| Compound | Space group | System | Functional | Remark | Substitution energy E$_{sub}$ [eV] |
|---|---|---|---|---|---|
| NbGe2 | P3212 | V substituting for Nb, 1 in 9 | r²SCAN | - | 0.75 |
| Pt3Au | Pm-3m | Fe substituting for Au, 1 in 8 | GGA-PBEsol | - | -1.02 |
| C54-titanium disilicide | - | point defect Er$_{\mathrm{Ti}}$, 1 of 12 replaced | SevenNet-l3i5 (machine-learned potential) | - | 1.17 |
| HfS3 | P21/m | C substituting for S (site 2 of 3), 1 in 24 | LDA | doubtful: it includes the strain energy of another functional's geometry | 4.40 |
| La2Ir3CuP4 | C222 | Mn substituting for Ir (4-fold site), 1 in 9 | HSE | doubtful: it includes the strain energy of another functional's geometry | -0.04 |
| Ba$_{2}$Mg$_{3}$In$_{4}$Al | No. 21 | point defect Sn$_{\mathrm{Mg}}$ (4-fold site), 1 of 9 replaced | vdW-DF-C09 | doubtful: it includes the strain energy of another functional's geometry | -0.29 |
| V$_{3}$Ru$_{5}$ | No. 55 | point defect Fe$_{\mathrm{V}}$ (8-fold site), 1 of 12 replaced | HSE | doubtful: it includes the strain energy of another functional's geometry | 1.34 |
| Ti$_{3}$GeO$_{8}$ | No. 115 | point defect Ta$_{\mathrm{Ti}}$ (site 1 of 2), 1 of 12 replaced | HSE | doubtful: it includes the strain energy of another functional's geometry | 1.46 |
| Ir$_{4}$InSe$_{8}$ | No. 119 | point defect Ru$_{\mathrm{Ir}}$, 1 of 8 replaced | MACE-MPA-0 (machine-learned potential) | - | 0.30 |
| Fe$_{2}$AlB$_{2}$ MAB phase | - | point defect Mn$_{\mathrm{Fe}}$, 1 of 10 replaced | GGA-PBEsol | - | -0.14 |
| Mo$_{6}$IrCu | No. 200 | point defect Ag$_{\mathrm{Cu}}$, 1 of 4 replaced | GAM | - | 1.24 |
| NbPd$_{9}$Ag$_{2}$ | No. 123 | point defect Au$_{\mathrm{Pd}}$ (site 1 of 4), 1 of 18 replaced | PET-MAD-S 1.6 (machine-learned potential) | - | 0.49 |